Calculated properties

HoMoO₄F (P2₁/c, #14) | r2SCAN (remark: without LO-TO splitting) | top zone-centre optical mode 996 cm-1
Hf₄AlC₃ (P6₃/mmc, #194) | r2SCAN (remark: without LO-TO splitting) | top zone-centre optical mode 657 cm-1
metastrengite (FePO₄·2H₂O) | r2SCAN+U (remark: without LO-TO splitting) | top zone-centre optical mode 3531 cm-1
Cs2BaThS4 (P2/m) | r2SCAN+rVV10 (remark: without LO-TO splitting) | top zone-centre optical mode 280 cm-1
LaNiIrO₆ (P312, #149) | r2SCAN+U (remark: without LO-TO splitting) | top zone-centre optical mode 735 cm-1
LaYCu₂O₄ (P3̄m1, #164) | r2SCAN (remark: without LO-TO splitting) | top zone-centre optical mode 720 cm-1
Ba₃Zr₂TiO₉ (P3̄m1, #164) | r2SCAN (remark: without LO-TO splitting) | top zone-centre optical mode 783 cm-1
CaCu₂SiS₄ (I4̄2m, #121) | r2SCAN (remark: without LO-TO splitting) | top zone-centre optical mode 515 cm-1
CoSb₂O₆ (P4₂/mnm, #136) | r2SCAN+U (remark: without LO-TO splitting) | top zone-centre optical mode 793 cm-1
Mg2Sn3O8 (P63mc) | r2SCAN (remark: without LO-TO splitting) | top zone-centre optical mode 675 cm-1
ZrS (P4/nmm, #129) | r2SCAN (remark: without LO-TO splitting) | top zone-centre optical mode 293 cm-1
K₂MnO₄ (Pnma, #62) | r2SCAN+U (remark: without LO-TO splitting) | top zone-centre optical mode 950 cm-1
BaPaO₃ (Pm3̄m, #221) | r2SCAN (remark: has imaginary modes; without LO-TO splitting) | top zone-centre optical mode 469 cm-1
NaLiTe (Pnma, #62) | r2SCAN+rVV10 (remark: without LO-TO splitting) | top zone-centre optical mode 335 cm-1
La₂SiO₄Se (Pbcm, #57) | r2SCAN (remark: without LO-TO splitting) | top zone-centre optical mode 949 cm-1
Zn₃InGaO₆ (R3m, #160) | r2SCAN (remark: without LO-TO splitting) | top zone-centre optical mode 638 cm-1